Calculated properties

According to r2SCAN+rVV10, InEt3 adsorbed on hydroxylated α-Al2O3(0001), with 15.3 bridging OH per nm² (coverage 0.73 per nm², intact) (remark: not checked against measurements) has a ΔE_ads (negative means binding) of -1.42 eV.
According to HSE, W_{Al} in wurtzite AlN [P63mc, no. 186] (in its lowest form at each charge) (remark: not checked against measurements) has a V_rel (q = +2, EF = VBM) of 5.5 Å3, a relaxation volume of the defect with charge +2, electron chemical potential at the CBM of 19.5 Å3, a dE_f/dε_∥ ((001) biaxial strain, tension positive, charge state +2, EF = E_VBM) of 24 meV/%, a dE_f/dε for uniaxial stress ∥ [100] (ε > 0 in tension, q = +2, EF = E_VBM, min. over orientations) of -6 meV/% and a formation energy change per unit tensile strain under [100] uniaxial stress, highest value over orientations, q = +2, EF at the valence band maximum of 16 meV/%.
According to HSE06 on r2SCAN geometries, an In atom (neighbours O at 2.08, 2.10, 2.12, 2.17 and 2.18 Å; nearest metal In at 3.09 Å; 4.69 Å from the defect) at an O vacancy (charge +1; the missing O was bonded to 4 Zn; nearest metals Zn at 1.8 Å, Zn at 1.8 Å, Zn at 1.9 Å, Zn at 2.1 Å and Ga at 3.4 Å) in amorphous In-Ga-Zn oxide (In:Ga:Zn = 5:1:6) (remark: a learned potential made the glass; it may ionize in a larger cell; this form is never the stable one in HSE06) has a site-projected s spin magnetisation (PAW sphere) of 0.004 electrons, a spin-up minus spin-down p occupancy of the atom's PAW sphere of 0.003 electrons and an atomic d spin population ρd within the PAW radius of 0.001 electrons.
At the HISS level, an N vacancy in the near-interface region of a SiO2/Si3N4 heterostructure (0.7 Å into the amorphous Si3N4 from interface 1, at a site bonded to 3 Si) (remark: one site in one model; a metastable level in HSE06; the defect moves or rebonds away from this site; the same calculation in HSE06 missed its lab check) shows a +1/0 trap level above the valence band edge of amorphous Si3N4 of 4.15 eV.